Calculated properties

- amorphous In-Ga-Zn oxide (In:Ga:Zn = 1:4:1), O atom (neighbours Ga at 1.81 Å (which has 4 O), Ga at 1.90 Å (3 O), Ga at 2.04 Å (5 O); 2.89 Å from the defect) at an O vacancy (charge 0; the missing O was bonded to 1 In and 2 Ga; nearest metals Ga at 1.3 Å, Ga at 1.6 Å, In at 2.2 Å, In at 3.4 Å and Ga at 3.4 Å): LAK on r²SCAN geometries (remark: such values missed their lab check; a learned potential made the glass) ¹⁷O quadrupolar coupling constant C_Q 5.12 MHz, asymmetry parameter of the nuclear quadrupole interaction 0.34
- the gas-phase reaction Ir(acac)(C4H6) → Ir(C4H6) + acac, C4H6: butadiene, acac: acetylacetonato: a collision-limit estimate on ωB97M(2)//PBE0-D3(BJ) (remark: not checked against measurements) log10 of the upper-bound first-order rate constant (s⁻¹) in the high-pressure limit at 200 °C -36.1, log10 of the upper-bound first-order rate constant (s⁻¹) in the high-pressure limit at 300 °C -26.1, log10 of the upper-bound first-order rate constant (s⁻¹) in the high-pressure limit at 400 °C -19.0
- Pb-doped SnO$_{2}$ (P42/mnm, 4.17% of Sn sites substituted, 1.1×10²¹ cm⁻³), periodically doped with neutral impurities, r2SCAN cell parameters from before doping, excluding SOC: r²SCAN (remark: not checked against measurements) conduction electron group velocity as a fraction of the undoped band's at the filling level for one electron per dopant atom, corrected for folding by the dopant superlattice 0.96, spectral weight retained by the unfolded CB at the energy that one electron per dopant would fill it to 79 %, contribution of lead orbitals to the conduction band at the hypothetical Fermi surface for one electron per dopant 15 %, conduction-band character from the original atom on the dopant site before substitution, at the one-electron-per-dopant Fermi level 2.2 %
- elementary step CH$_{4}$* → CH$_{3}$* + H* on I-covered Ru(0001) with 5.9 preadsorbed I atoms per nm², A = 1.02 nm²: rev-vdW-DF2 (remark: this method missed its lab check on clean surfaces' barriers) E$_{a}$ from the adsorbed reactant 0.76 eV, activation energy of the reverse reaction from the separately adsorbed products 0.51 eV, E$_{TS}$ relative to the gas-phase reactant 0.54 eV, ΔΔE_TS (covered − clean, each vs. gas phase) 0.02 eV
- electron-induced loss of a singly charged chlorine cation from gas-phase SiFClBr leaving neutral SiFBr and 2 free electrons: CCSD(T)//ωB97X-D3(BJ) (remark: not checked against measurements) thermodynamic threshold energy at 0 K 15.62 eV
- amorphous phase of InGaZnO$_{4}$ (270 K/ps quench), O atom (bonded to 1 In, 2 Ga and 1 Zn; 3.56 Å from the defect) at interstitial H (charge +1; as a hydroxyl; nearest metals Ga at 2.6 Å, Zn at 2.7 Å, In at 2.7 Å, In at 3.0 Å and In at 3.0 Å): r²SCAN (remark: such values missed their lab check; a learned potential made the glass; includes a lasting rearrangement of the glass; the sign means little, as η is near 1) ¹⁷O quadrupolar coupling constant C_Q 2.03 MHz, asymmetry parameter of the nuclear quadrupole interaction 0.92
- amorphous indium gallium zinc oxide with an atomic ratio of In:Ga:Zn = 2:3:1, O atom (bonded to 2 Ga and 1 Zn; to 1 In, 1 Ga and 1 Zn without the defect; 3.40 Å from the defect) at an O vacancy holding one H (charge -1; as H on metal; the missing O was bonded to 1 In, 2 Ga and 1 Zn; nearest metals Zn at 1.5 Å, Ga at 1.8 Å, Ga at 2.1 Å, Zn at 2.6 Å and In at 3.6 Å): HSE06 on r²SCAN geometries (remark: such values missed their lab check; a learned potential made the glass; metals trap two of the electrons, and in HSE06 such forms are almost never as stable as charge +1) ¹⁷O quadrupolar coupling constant C_Q 5.18 MHz
- P63mc GaN containing 1.2×10²¹ cm⁻³ of Se_N substitutional defects (2.78% of N sites), periodically doped with neutral impurities, r2SCAN cell parameters from before doping, excluding SOC: TASK on r²SCAN geometries (remark: not checked against measurements) Fermi level relative to the conduction band minimum 1.299 eV
- AlAu in #11, vacancy on the gold sublattice (VAu), Au site at Wyckoff position 2e, nearest neighbor is Al at 2.61 Å, cell angle β = 92°: PBEsol + defect scattering theory (remark: not checked against measurements) orientationally averaged specific residual resistivity (dilute limit) 7.30 μΩ cm per at.%
- (In, Ta) co-doped rutile TiO$_{2}$ with 4 In and 4 Ta on Ti sites in 8 formula units, lowest arrangement found, stress-free, space group P-421m, the ideal rutile cell's axes a ≤ b, single domain at 0 K and fixed strain: PBEsol (remark: the same calculation in r2SCAN+rVV10 missed its lab check; undoped rutile TiO2 comes out much too soft) orientationally averaged static dielectric constant 29.6, static k-value in the a direction 33.5, static dielectric tensor component ε$_{bb}$ 33.5, static dielectric constant along c 21.9
- β-Si3N4(0001) with 6.0 NH2 and 6.0 NH per nm², reaction N-H* + Sn(NMe2)4 → N-Sn(NMe2)3* + HNMe2 (first ligand exchange), 1.50 nm² cell: rev-vdW-DF2//r²SCAN+rVV10 (remark: r2SCAN+rVV10 missed its lab check on barriers; a higher saddle may lie on the way) activation barrier relative to the adsorbed state 1.05 eV, apparent barrier referenced to separated reactants 0.26 eV, reverse reaction barrier relative to the adsorbed product state 0.35 eV
- wurtzite-type GaN with boron substituted on 4.17% of the cation sites, 0 GPa, Ga$_{46}$B$_{2}$N$_{48}$ quasirandom supercell, single configuration, one polar domain: r²SCAN (remark: the same calculation in r2SCAN+rVV10 missed its lab check) piezoelectric coefficient d$_{33}$ 2.2 pm/V, piezoelectric coefficient d$_{31}$ -1.2 pm/V, piezoelectric coefficient d$_{15}$ -2.5 pm/V, clamped-film piezoelectric coefficient d33,f along c 1.65 pm/V
- Zn single atom + V_S(top) + V_S(bottom), nearest pair, in free-standing 1T-HfS$_{2}$ monolayer, transition-state structure for through-plane migration across the sheet: r²SCAN+rVV10 (remark: the spin state depends on the k-mesh) Hirshfeld atomic spin moment, Zn 0.10 μB, net spin moment 0 μB
- amorphous indium gallium zinc oxide with an atomic ratio of In:Ga:Zn = 2:1:3, O atom (neighbours Ga at 1.91 Å (which has 3 O), Zn at 1.95 Å (4 O), Ga at 1.96 Å (5 O), Zn at 2.04 Å (4 O); 2.73 Å from the defect) at an O vacancy (charge +1; the missing O was bonded to 1 In, 1 Ga and 1 Zn; nearest metals Ga at 2.0 Å, Zn at 2.2 Å, In at 2.3 Å, In at 2.9 Å and Zn at 3.2 Å): r²SCAN (remark: not checked against measurements; a learned potential made the glass; this form is never the stable one in HSE06) isotropic hyperfine interaction constant of the ¹⁷O nucleus -42.4 MHz, principal ¹⁷O HFCC (smallest in magnitude) -33.8 MHz, principal ¹⁷O hyperfine coupling constant of intermediate magnitude -33.9 MHz, oxygen-17 principal hyperfine parameter A of largest magnitude -59.6 MHz
- c-boron monophosphide, lanthanum substitutional on boron (LaB), uncharged defect, lanthanum relaxed away from the ideal site: PBEsol (remark: from a small supercell, whose images affect the defect strongly; the force constants are rough) La self-force constant along the softest principal axis 8.8 eV/Å², on-site force constant of La along the intermediate principal axis 18.9 eV/Å², La self-force constant along the stiffest principal axis 21.6 eV/Å²
- NH$_{2}$⁺ + RuCl + 2e⁻ fragmentation channel of gas-phase RuCl(NH$_{2}$) under electron impact: B2GP-PLYP-D3(BJ)//ωB97X-D3(BJ) (remark: not checked against measurements) thermodynamic threshold energy at 0 K 14.13 eV
- fifth transition state in the aqueous cleavage of the Si-N bond of Si(NH2)2F-NHSiH3 (a cluster model of silicon nitride) by acid hydrolysis with H3O⁺, 6 further explicit waters, etchant at 1 mol/L, associative path; at this point: H transfer: ωB97M-V/SMD//B3LYP-D4 Wiberg bond order (WBO) of the silicon–nitrogen bond to the leaving group 0.62, intrinsic atomic orbital (IAO) charge on the Si center 1.80 e, net atomic charge of the leaving N from IAO population analysis -1.16 e
- bare (100)-oriented Si surface reconstructed into a p(2×2) pattern of tilted dimers, SiCl4 adsorbed, supercell area of 1.18 nm²: optB88-vdW//r²SCAN+rVV10 (remark: not checked against measurements) molecular E$_{ads}$, negative for exothermic adsorption -0.55 eV
- sinoite (disilicon dinitride oxide), vacancy-oxygen pair (VSi–ON), charge -2, spin 1/2, about C1 symmetry, nucleus: N with 2 Si at 1.66 Å, with the most spin: HSE06 ¹⁴N isotropic hyperfine coupling constant 39.7 MHz, b(¹⁴N) in A∥ = a + 2b 32.8 MHz, e²Qq/h (¹⁴N) 4.44 MHz, nuclear quadrupole coupling asymmetry η 0.81, spin-up minus spin-down electron count in the atom's Voronoi cell 0.676 electrons, integrated s spin density inside the atomic PAW sphere 0.022 electrons
- clean GaN(0001)-2×2 with Ga adatoms, reaction NH3(g) → NH2* + H* (dissociative adsorption; NH2 goes to the Ga rest atom and H to the Ga adatom) at an adatom and the nearest rest atom (bare Ga and bare Ga), 1.05 nm² cell: r²SCAN+rVV10 length of the newly formed N-Ga bond in the product 1.87 Å, length of the newly formed H-Ga bond in the product 1.83 Å
- anatase titania, zinc substitutional on titanium (ZnTi), charge -2, atom: O with 2 Ti at 1.86 Å and 1 Zn at 2.17 Å, 2.2 Å from the defect: r²SCAN ground-state Bader charge of O -1.14 e, Bader charge difference Δq of O (defective minus pristine crystal) 0.03 e
- SiH2N(CH3)2 adsorbed on Si-terminated HfSi(210) (axes b < c < a): optB88-vdW//rev-vdW-DF2 (remark: the same calculation in rev-vdW-DF2 missed its lab check) E$_{f}$ (vs. CH$_{4}$(g), NH$_{3}$(g), SiH$_{4}$(g), H$_{2}$(g)) -0.15 eV
- reaction Cu(iPr-amd)* → Cu* + iPr-amd* on Al-terminated θ-CuAl2(001) precovered with 21.9 Cu per nm², 1.83 nm² cell, iPr-amd: N,N'-diisopropylacetamidinate: rev-vdW-DF2 (remark: this method missed its lab check on clean surfaces' barriers; the saddle has no imaginary mode on a rigid slab; the surface itself rearranges; counts from the reactant's rearranged layer; the layer is metastable) E$_{TS}$ relative to the gas-phase reactant -4.22 eV, ΔΔE_TS (covered − clean, each vs. gas phase) -0.52 eV
- AlZr$_{3}$ in #221, Cl substituting for Zr in an off-center position: RPBE (remark: not checked against measurements) relative formation energy of Cl (most stable site = 0) under extreme Zr-rich conditions, at which a native defect forms at no energy cost 0.57 eV, relative formation energy of Cl (most stable site = 0) under extreme Al-rich conditions, at which a native defect forms at no energy cost 0.00 eV, formation energy above that of the most favorable Cl site, for chemical potentials at the middle of their allowed range 0.00 eV
- Al–Sb oxidation by Br$_{2}$(aq) in AlSb modeled as the Al(OH)$_{2}$(H$_{2}$O)-SbH$_{2}$ cluster, single-step oxidation in 1 M etchant, 3 extra water molecules treated explicitly: r²SCAN-D4/SMD//B3LYP-D4 (remark: this method missed its lab check; the change with temperature is unreliable; the metal has fewer neighbors than in many solids, so may react far more easily than its film; the metal may hold too few waters; ωB97M-V's barriers on metals are below measured ones) log10 of the Eyring rate constant per bond (s⁻¹) at 80 °C and 1 M etchant 7.4
- reaction Si2Cl6* → 2 SiCl3* on Ni-terminated δ-Ni2Si(100) (axes b < a < c): RPBE//rev-vdW-DF2 (remark: not checked against measurements) energy change of the surface reaction, each species adsorbed on its own -1.87 eV
- charge-compensated B-doped tetragonal Hf$_{0.5}$Zr$_{0.5}$O$_{2}$ (P42/nmc) with B on 6.25% of cation sites and vacancies on 1.56% of O sites, stress-free, Hf$_{15}$Zr$_{15}$B$_{2}$O$_{63}$ SQS supercell, one configuration: r²SCAN (remark: not checked against measurements; the tetragonal cell is distorted, and is tetragonal only on average) shortest axis of the pseudocubic unit cell 5.090 Å, intermediate pseudocubic lattice parameter 5.090 Å, long-axis lattice parameter of the pseudocubic cell 5.172 Å
- gaseous Ni(CO)2(CNMe)⁺, doublet, cation of: dicarbonyl(methyl isocyanide)nickel: ωB97X-D3(BJ) shortest central atom–ligand distance d(Ni–C) 1.934 Å, longest centre–ligand distance r$_{max}$(Ni–C) 1.962 Å, smallest angle between two Ni–C bonds at the same Ni atom 102 degrees, maximum C–Ni–C valence angle 154 degrees
- CHCCHCHCC/Mo(111): rev-vdW-DF2 q$_{Bader}$(ads) -2.89 e, ΔWF on adsorption, 1.2 nm² per adsorbate -0.14 eV, top harmonic vibrational frequency of the adsorbed species 3046 cm-1
- adsorbate-free Rh (111) facet, Cl atom (bonded to Al) of intact adsorbed AlMeCl2, adsorbed at an areal density of 1.01/nm²: r²SCAN ΔSCF on r²SCAN+rVV10 geometries (remark: its lab check passed, but had no case like this) Cl 2p3/2 XPS peak position on a Fermi-referenced binding-energy scale calibrated with one measured line 198.34 eV
- product complex (PC) for the ligand exchange NbF$_{5}$(g) + AlI$_{3}$(g) → NbF$_{4}$I(g) + AlFI$_{2}$(g), spin-zero state: ωB97X-D3(BJ) entropy difference ΔS vs. free reactants (298 K, 1 bar) -173.8 J/(mol K), fluorine–aluminum interatomic distance for the additional bond joining the reactants 1.80 Å, order of the additional fluorine-aluminum bond between the two reacting species from Mayer analysis 0.63, total Hirshfeld charge of the reactant 1 fragment -0.08 e
- one Sn atom on free-standing monolayer 1H-MoS2 with a 21.8° tilt boundary of pentagons and heptagons, with S-S bonds: rev-vdW-DF2 on r²SCAN+rVV10 geometries (remark: the same calculation in r2SCAN+rVV10 missed its lab check) E$_{ads}$ at the most favorable site, referenced to the isolated atom, positive for binding 2.53 eV, most favourable site energy, adatom on the perfect sheet taken as zero -1.32 eV